{"compound": "Sc2Se3", "space_group": "Ia-3", "method": "r2SCAN+rVV10", "average volume per atom [Å^3/atom]": 24.4}
{"compound": "trigonal In2TaHf3B6", "space_group": "P3m1, no. 156", "method": "r2SCAN meta-GGA", "average volume per atom [Å^3/atom]": 12.8}